Calculated properties

## ordered Pb2Zn0.5Cd0.5SnTe4 [#139]
vdW-DF-cx results
remark: doubtful: the cell and its end members may not have kept one structure
energy of mixing from Pb2CdSnTe4 and Pb2ZnSnTe4 in the P4/mmm structure: -0.737 meV/atom